| formula | symmetry | theory | remark | result |
|---|---|---|---|---|
| CsHIF₇ | P1̄ | r2SCAN shifted to the HSE06 gap + spin-orbit coupling | - | principal index of refraction at λ = 589 nm with vibration direction 58° from c 1.53; refractive index at 589 nm in a direction 34° from the a axis 1.57; refractive index at 589 nm in a direction 21° from the b axis 1.61 |
| KPrTe₄ | P4/nbm | GW (G₀W₀@r2SCAN) | 4f levels left out | computed minimum vertical gap between the valence and conduction bands 1.99 eV; QP weight at the VBM 0.77; Z_CBM 0.77; computed E_g^SOC 1.09 eV; computed minimum direct band gap with spin-orbit coupling 1.92 eV |
| Sr₃Cu₂O₇ | I4/mmm | r2SCAN | - | mean Sr Bader volume 15.6 Å³; mean Cu Bader volume 6.9 Å³; mean O Bader volume 12.3 Å³ |
| KTlMg₂F₆ | P4/mmm | r2SCAN | - | incompressibility 79 GPa |
| Y₃AlTe₆ | Cmc2₁ | r2SCAN+rVV10 | - | hole effective mass along [100] 0.23 m₀; hole mass parallel to the c-axis 0.98 m₀; m*_h,b 9.4 m₀ |
| Ag3PuCl6 | R-3 | r2SCAN+U | - | minimum Ag–Cl interatomic distance 2.66 Å; minimum Pu–Cl interatomic distance 2.74 Å |
| KSrMnBr₅ | C2/c | r2SCAN+U+rVV10 | - | volume magnetization μ_0M 0.20 T |
| Na₂NiSi₄O₁₀ | P1̄ | r2SCAN+U | - | bandgap pressure coefficient α_P -35.1 meV/GPa; computed band gap volume deformation potential 1.75 eV; computed direct band gap deformation potential ∂E_g,dir/∂ln V 0.14 eV; logarithmic derivative of the magnetic moment with respect to volume -0.02; inverse volume compressibility 49.7 GPa |
| La₂PdSi₃ | Imm2 | r2SCAN | - | volume per atom 21.9 Å^3/atom |
| CsMgInF6 | Imma | r2SCAN | - | volume per atom 16.8 Å^3/atom |
| C11H8AgN5O3 | P-1 | r2SCAN+rVV10 | - | electric field gradient V_zz at Ag -14.6 ×10²¹ V/m²; η of the EFG at Ag 0.27 |
| Na₂ZnGe₂Se₆ | I4/mcm | r2SCAN+rVV10 | - | number of electrons in occupied 3d states per Zn atom 10; centroid of the occupied Zn 3d PDOS (E_VBM = 0) -6.08 eV; number of electrons in occupied 4s states per Ge atom 1.3; centroid of the occupied Ge 4s PDOS (E_VBM = 0) -9.22 eV; number of electrons in occupied 4p states per Ge atom 2.3; number of electrons in occupied 4p states per Se atom 4.7 |